| Formula | Symmetry | Theory | Remark | Result |
|---|---|---|---|---|
| tetragonal Ca3Pt2Au | P4/mmm | rMS-RPBEl | doubtful: it includes the strain energy of another functional's geometry | E_f -0.70 eV per atom |
| tetragonal Y4Fe4BC3 | I4mm | r2SCAN+rVV10 | - | E_f -0.19 eV per atom |
| rhombohedral Ga3AlB3N7 | R3m | PET-OMAD-S (machine-learned potential) | - | incompressibility 233 GPa |
| Mg2HgZn5S8 | P3m1 | PBEsol+D3(BJ) | - | effective mass of electrons 0.20 m₀ |